| Crystal | Symmetry | Method | Remark | Lowest q = 0 optical phonon frequency ν_opt (minus sign if imaginary) [cm^-1] |
|---|---|---|---|---|
| CsKNaP | P-3m1, no. 164 | PET-OMat-S (machine-learned potential) | doubtful: it relaxed to a cell whose proportions differ from the given one's by over 8% | 28.34 |